{"compound": "CaSiO3", "space_group": "P21/m", "method": "r2SCAN", "elastic constant (C46) [GPa]": 5.1}
{"compound": "CeTcIrSi2", "space_group": "I-4m2", "method": "r2SCAN", "magnetic moment [μB/atom]": 0.2}
{"compound": "Zr2Au3Ga", "space_group": "Fmmm, no. 69", "method": "r2SCAN", "unscreened plasma energy of free electrons [eV]": 5.02, "least unscreened plasma energy over polarisations [eV]": 3.13, "lowest plasmon [eV]": 13.16, "plasmonic quality −ε1/ε2 at 633 nm": 0.15, "sunlight absorbed by an opaque piece [%]": 40, "daylight through a 10 nm film [%]": 22}
{"compound": "BaSi6ON8", "space_group": "Imm2, no. 44", "method": "r2SCAN", "electrons per atom (filled shells, Ba 5p)": 6.0, "band centre from the valence band top (filled shells, Ba 5p) [eV]": -11.66, "electrons per atom (filled shells, Si 3p)": 1.1, "band centre from the valence band top (filled shells, Si 3p) [eV]": -5.09, "electrons per atom (filled shells, O 2p)": 5.2, "band centre from the valence band top (filled shells, O 2p) [eV]": -4.73}